First-principles data

Q: What does r²SCAN+rVV10 give for a neutral vacancy on the F sublattice (5-fold site) in Suzuki phase Li₆MgF₈ (30-atom cell)?
A: The net spin magnetic moment per cell is 1 Bohr magnetons and the largest on-site spin moment is 0.067 Bohr magnetons.

Task: estimate the rSCAN result for neutral Mo on the W site in TaWMo in I4mm, No. 107 (27-atom cell).
Answer: density of states within about 0.4 eV of the Fermi energy 0.419 states/eV per atom